DFT results

formula; system; functional; remark; result
polar Pca2₁ phase of ZrO2 with 6.25 cat.% Al and compensating vacancies on 1.56% of O sites; (001)-oriented film, ε = -1% (biaxial), one Zr30Al2O63 special quasirandom structure, monodomain, x1 along the long cell axis, x3 along P referenced to fluorite; PBEsol; not checked against measurements; "C44 63 GPa; C55 57 GPa; C66 100 GPa"
cleavage of the Si–N bond of the silicon nitride cluster model Si(NH2)2(OH)-NH2 by H3PO4 in aqueous solution; 3 additional explicit water molecules, 1 M etchant, associative mechanism; PBE0-D3(BJ)/SMD//B3LYP-D4; "this method missed its lab check; ωB97M-V's Si-N barriers are far below those from measured etch rates"; "maximum Gibbs energy rise from the reactants or any minimum to a later transition state at 25 °C 44.3 kJ/mol; log10 of the pseudo-first-order Eyring rate constant per bond in s⁻¹ at 25 °C and 1 mol/L etchant 5.0"
monoclinic hafnium(IV) oxide; Sr-for-Hf substitution (Sr(Hf)), in the q = -2 charge state; r2SCAN; "such values missed their lab check, which had only other elements; the frozen core may make Hf's shifts 10 to 20% too large"; "defect-induced change in the 4f binding energy of one hafnium atom 3.3 Å from the center of the defect (initial-state model, relative to the perfect crystal) -0.60 eV; initial-state ΔE_B(Hf 4f), defective minus perfect crystal, for a single atom 3.4 Å from the defect centre (lower signed value of 2 site types there) -0.53 eV; initial-state Hf 4f core-level binding energy shift relative to the pristine crystal for an atom 3.4 Å from the defect center (higher value of 2 inequivalent site types at that distance) -0.38 eV; initial-state ΔE_B(Hf 4f), defective minus perfect crystal, for a single atom 3.5 Å from the defect centre (lower signed value of 2 site types there) -0.53 eV; average initial-state Hf 4f core-level shift (CLS, binding-energy scale) from pristine bulk for 3 atoms in the shell 3.5 Å from the defect center, higher in value of the shell's 2 environments -0.41 eV"
vacuum-separated ZrO2 (110) slab containing 8 cation planes and constructed from the cubic structure (space group Fm-3m); 2 H2O adsorbed on each surface per 36 Å² cell; PBEsol on r2SCAN+rVV10 geometries; "not checked against measurements; the film left that phase as it relaxed, and what it became depends on the search; sensitive to the arrangement of H"; abs. face-to-face vacuum-level offset 0.02 eV
(CH3)3CNH2* → (CH3)3CNH* + H* on the Si-terminated tetragonal MoSi2(112) surface; -; optB88-vdW//rev-vdW-DF2; not checked against measurements; Δ_rE for separately adsorbed species -0.45 eV
a polycrystalline CsCl-type IrAl interconnect line with a 0.5 nm nonconducting liner; trench twice as deep as wide, 295 K, diffuse walls, grains as long as the conductor is wide; PBEsol+SOC + a Boltzmann-Landauer line model; "not checked against measurements; some of the line model's inputs missed their lab checks; the functionals differ widely on the bulk resistivity; the grain boundaries' resistance may not be converged"; "per-length wire resistance in a 8 nm wide trench 14100 Ω/μm; per-length wire resistance in a 10 nm wide trench 6890 Ω/μm; per-length wire resistance in a 15 nm wide trench 1940 Ω/μm; per-length wire resistance in a 20 nm wide trench 810 Ω/μm; per-length wire resistance in a 50 nm wide trench 55.0 Ω/μm"
substitutional C on the Se site in freestanding 1T-HfSe2 monolayer; -; r2SCAN+rVV10; "depends on the cell's size; a carrier spreads over the cell; such values missed their lab check"; "transition level ε(+/0) measured from the VBM -0.35 eV; transition level ε(+/0) measured down from the CBM 1.31 eV; (+1/0) charge transition level relative to the vacuum level -6.25 eV; transition level ε(0/2-) measured from the VBM 0.35 eV; transition level ε(0/2-) measured down from the CBM 0.61 eV; (0/-2) charge transition level relative to the vacuum level -5.55 eV"
clean (110) surface of RuAl; "O atom (in C5MoO5; bonded to C, and to Ru of the surface; one of 2 alike) of reacted Mo(CO)6 (split into C5MoO5 (on Al and Ru) and CO (on Al and Ru)), surface coverage 1.00 nm⁻²"; PBEsol ΔSCF on r2SCAN+rVV10 geometries; "not checked against measurements; other products may be lower"; chemical shift ΔE_b of the O 1s photoelectron line against C-bonded O in Mo hexacarbonyl vapour, on adding the substrate's work function before adsorption -4.04 eV